First-principles data

Within r2SCAN+rVV10, B3N3H3Br3 [Pnma] is found to have a mean B on-site force constant of 534 N/m, a mean N on-site force constant of 731 N/m, a mean H on-site force constant of 269 N/m and a mean Br on-site force constant of 114 N/m. KYSiS4 [P21] was studied in r2SCAN meta-GGA, where its mean K on-site force constant equals 22 N/m, its mean Y on-site force constant equals 123 N/m, its mean Si on-site force constant equals 326 N/m and its mean S on-site force constant equals 141 N/m. Ag1 Bi1 F2 O1 [Cmcm] was studied in r2SCAN meta-GGA, where its mean Ag on-site force constant equals 76 N/m, its mean Bi on-site force constant equals 198 N/m, its mean O on-site force constant equals 146 N/m and its mean F on-site force constant equals 60 N/m. Within r2SCAN meta-GGA, CaPdVO5 [P-1] is found to have a mean Ca on-site force constant of 93 N/m, a mean Pd on-site force constant of 368 N/m, a mean V on-site force constant of 750 N/m and a mean O on-site force constant of 224 N/m. Within r2SCAN+U, Ba1 Mn1 O7 P2 [P21/c] is found to have a mean Ba on-site force constant of 102 N/m, a mean Mn on-site force constant of 146 N/m, a mean P on-site force constant of 1012 N/m and a mean O on-site force constant of 345 N/m. Mg23 Th6 [Fm-3m] was studied in r2SCAN meta-GGA, where its mean Th on-site force constant equals 65 N/m and its mean Mg on-site force constant equals 60 N/m. Au2 Ba1 S3 Se1 Sn1 [P1] was studied in r2SCAN+rVV10, where its mean Ba on-site force constant equals 44 N/m, its mean Au on-site force constant equals 114 N/m, its mean Sn on-site force constant equals 212 N/m, its mean Se on-site force constant equals 125 N/m and its mean S on-site force constant equals 128 N/m. Within r2SCAN meta-GGA, Mn2 Zr1 [P63/mmc] is found to have a mean Zr on-site force constant of 136 N/m and a mean Mn on-site force constant of 127 N/m. Bi1 Ni1 O3 [R3] was studied in r2SCAN+U, where its mean Bi on-site force constant equals 279 N/m, its mean Ni on-site force constant equals 183 N/m and its mean O on-site force constant equals 152 N/m. Within r2SCAN meta-GGA, post-perovskite MgGeO3 [Cmcm] is found to have a mean Mg on-site force constant of 133 N/m, a mean Ge on-site force constant of 439 N/m and a mean O on-site force constant of 249 N/m. AsO2 [P-1] was studied in r2SCAN+rVV10, where its mean As on-site force constant equals 500 N/m and its mean O on-site force constant equals 270 N/m. Within r2SCAN+U, Cr1 Fe1 Mg1 O4 [P4122] is found to have a mean Mg on-site force constant of 194 N/m, a mean Fe on-site force constant of 244 N/m, a mean Cr on-site force constant of 368 N/m and a mean O on-site force constant of 219 N/m. Within r2SCAN+U, Ba3 Co3 O14 P2 Te1 [P321] is found to have a mean Ba on-site force constant of 102 N/m, a mean Co on-site force constant of 202 N/m, a mean P on-site force constant of 993 N/m, a mean Te on-site force constant of 726 N/m and a mean O on-site force constant of 275 N/m. Ba2ScAlSe5 [Cmc21] was studied in r2SCAN+rVV10, where its mean Ba on-site force constant equals 75 N/m, its mean Sc on-site force constant equals 112 N/m, its mean Al on-site force constant equals 159 N/m and its mean Se on-site force constant equals 98 N/m. Ca1 Fe2 O4 [Pnma] was studied in r2SCAN+U, where its mean Ca on-site force constant equals 151 N/m, its mean Fe on-site force constant equals 232 N/m and its mean O on-site force constant equals 178 N/m. Nb3 Si1 [I-4] was studied in r2SCAN meta-GGA, where its mean Nb on-site force constant equals 172 N/m and its mean Si on-site force constant equals 204 N/m. Within r2SCAN+U, La3 Mo1 O6 [R-3] is found to have a mean La on-site force constant of 205 N/m, a mean Mo on-site force constant of 303 N/m and a mean O on-site force constant of 130 N/m. Sc3GeSe2 [Immm] was studied in r2SCAN meta-GGA, where its mean Sc on-site force constant equals 103 N/m, its mean Ge on-site force constant equals 155 N/m and its mean Se on-site force constant equals 116 N/m. Within r2SCAN meta-GGA, KHC3O2 [P21/c] is found to have a mean K on-site force constant of 41 N/m, a mean H on-site force constant of 219 N/m, a mean C on-site force constant of 777 N/m and a mean O on-site force constant of 394 N/m. Within r2SCAN+U, Cr1 Dy1 O6 Te1 [P-31c] is found to have a mean Dy on-site force constant of 184 N/m, a mean Cr on-site force constant of 402 N/m, a mean Te on-site force constant of 754 N/m and a mean O on-site force constant of 239 N/m. Within r2SCAN meta-GGA, Cu2 Fe2 O5 Se2 Sr3 [I4/mmm] is found to have a mean Sr on-site force constant of 101 N/m, a mean Cu on-site force constant of 40 N/m, a mean Fe on-site force constant of 246 N/m, a mean O on-site force constant of 150 N/m and a mean Se on-site force constant of 111 N/m. Within r2SCAN meta-GGA, In1 Na5 S4 [P21/m] is found to have a mean Na on-site force constant of 38 N/m, a mean In on-site force constant of 166 N/m and a mean S on-site force constant of 89 N/m. Within r2SCAN meta-GGA, Sr4HfZr3O12 [P-1] is found to have a mean Sr on-site force constant of 106 N/m, a mean Hf on-site force constant of 368 N/m, a mean Zr on-site force constant of 357 N/m and a mean O on-site force constant of 170 N/m. F3 O2 Pd2 [C2/c] was studied in r2SCAN meta-GGA, where its mean Pd on-site force constant equals 468 N/m, its mean O on-site force constant equals 228 N/m and its mean F on-site force constant equals 120 N/m.